First-principles data

CdGa₄Sb₄Se in R3m | r²SCAN + spin-orbit coupling (remark: The undoped crystal's own electrons and holes change the coefficient by 10 μV/K or more up to 10¹⁸ per cm³ at 600 K and up to 10¹⁹ at 900 K, and the second set's often at heavier doping and lower temperature too. Those values, of which some even have their sign reversed, hang on the gap, and on giving electrons and holes the same relaxation time. r2SCAN usually makes a gap too narrow. HSE06 gives these bands a gap of 0.60 eV) | number density of carriers of each sign without doping at 300 K 4.2e+15 cm^-3 | number density of carriers of each sign without doping at 600 K 2.2e+17 cm^-3 | number density of carriers of each sign without doping at 900 K 1.5e+18 cm^-3
La₃AsS₆ in Cmc2₁ | r²SCAN and r²SCAN+rVV10 | largest electro-optic tensor element rij 14.3 pm/V | largest EO figure of merit n³r 223 pm/V | largest electro-optic n³r normalised to the permittivity along the field 16.8 pm/V
Li2Ba2US5 in C2/m | r²SCAN | maximum phonon wavenumber 473 1/cm | highest zone-center longitudinal optical phonon frequency 473 1/cm | phonon band centre 197 1/cm | ΘD from the first moment of the phonon DOS 379 K | widest gap in the phonon density of states 42 1/cm | E_ZPE 36.7 meV/atom
Gd2NCl3 in Pbcn, at 300 K | r²SCAN | phonon frequency below which 50% of the heat is carried for a grain size of 100 nm 65 1/cm | phonon frequency below which 90% of the heat is carried for a grain size of 100 nm 443 1/cm
zinc bromide (ZnBr₂) in I4₁/acd | r²SCAN+rVV10 and r²SCAN | band center of the strongest IR absorption 196 1/cm | intensity of the strongest infrared line 77.4 km/mol | total intensity of the IR-active modes 254 km/mol | max. polar LO freq. 243 1/cm
bismuth diselenide (BiSe₂) in C2/m | HSE06 + spin-orbit coupling | S_undoped(600 K) -275 μV/K | S_undoped(900 K) -168 μV/K
ThRh2 in P63/mmc | PBEsol + spin-orbit coupling | temperature coefficient of resistivity at 300 K 0.35 % per K | 77 K resistivity 13 uOhm cm | 8 nm wire resistivity at 300 K along the best of three axes 110 uOhm cm | current-weighted electron mean free path at 300 K 9.8 nm | Drude lifetime τD at T = 300 K 20 fs | κe (Wiedemann–Franz, 300 K) 11 W m⁻¹ K⁻¹
potassium silver carbonate (KAgCO₃) in Ibca | r²SCAN | ε∞ 3.27 | ionic part of the relative permittivity 2.88 | index of refraction 1.81 | optical anisotropy Δn 0.048 | reflectivity below the band gap 0.083 | αe 8.84 Å³ per formula unit